First-principles data

With LAK ΔSCF on r²SCAN geometries, we obtain for an O atom (neighbours Ga at 1.80 Å (which has 3 O), Ga at 1.96 Å (4 O), Zn at 2.13 Å (5 O); 2.98 Å from the defect) at an O vacancy holding one H (charge -1; as H on metal; the missing O was bonded to 2 In, 1 Ga and 1 Zn; nearest metals Zn at 1.9 Å, Ga at 2.0 Å, In at 2.6 Å, In at 2.8 Å and Ga at 3.2 Å) in amorphous InGaZnO4 with a low mass density of 5.53 g cm⁻³ (remark: not checked against measurements; a learned potential made the glass; metals trap two of the electrons, and in HSE06 such forms are almost never as stable as charge +1; without the cell's charged background, about 0.2 eV higher per unit of positive charge) an O 1s chemical shift in binding energy, referenced to the average of all O sites in the defect-free film of -0.32 eV.